Q: What does r2SCAN meta-GGA give for cubic HfO2 [#225]?
A: The structural energy difference relative to the Pbca form is 71.20 meV atom⁻¹.

Task: estimate the optB88-vdW result for trigonal PdS2 [#164] (remark: doubtful: it includes the strain energy of another functional's geometry).
Answer: structural energy difference relative to the Pbca form 68.15 meV atom⁻¹